GGA-PBE predicts that a 2D slab of ZrTe₂ (+6% equibiaxial in-plane strain) has an IP of 5.03 eV.